Simulation summary

Task: estimate the PET-OMat-S (machine-learned potential) result for a neutral Al monovacancy (site 2 of 2) in AlB2P3 (P3m1) (36-atom simulation cell, with respect to the elemental phases).
Answer: E_form 1.15 eV

Task: estimate the SevenNet-0 (machine-learned potential) result for a neutral Se vacancy (next to 2 Ge and 1 Pd) in a sheet of PdGeSe4 (36-atom cell, from the pure elements).
Answer: E_form -0.31 eV